{"formula": "NiSnTi", "sg": "F-43m", "case": "fixed HfNiSn cell", "xc": "WC", "largest local spin magnetic moment μ_spin [μB]": 0.000}
{"formula": "TiF2", "sg": "Fm-3m", "xc": "PBE", "largest local spin magnetic moment μ_spin [μB]": 1.699}
{"formula": "CoTe", "sg": "P6_3/mmc", "case": "fixed RhTe cell", "xc": "HSE06", "largest local spin magnetic moment μ_spin [μB]": 1.526}
{"formula": "F3KV", "sg": "Pm-3m", "case": "fixed KMgF3 cell", "xc": "PBEsol+U", "largest local spin magnetic moment μ_spin [μB]": 2.668}
{"formula": "L12 GeNi3", "case": "fixed Ni3Si cell", "xc": "r2SCAN", "largest local spin magnetic moment μ_spin [μB]": 0.000}
{"formula": "Ag2CuRu", "sg": "P3m1", "case": "fixed Ag2CuAl cell", "xc": "LDA", "remark": "doubtful", "largest local spin magnetic moment μ_spin [μB]": 0.001}
{"formula": "GeNiTi", "sg": "F-43m", "case": "fixed TiNiSn cell", "xc": "SCAN", "largest local spin magnetic moment μ_spin [μB]": 0.000}
{"formula": "HfNi2", "sg": "Fd-3m", "case": "fixed YNi2 cell", "xc": "LDA", "largest local spin magnetic moment μ_spin [μB]": 0.000, "ν (Hill average)": 0.297, "longitudinal sound velocity v_l (polycrystalline) [km/s]": 4.393, "transverse elastic wave velocity in the polycrystal [km/s]": 2.360, "Debye temperature from elastic constants [K]": 324.2}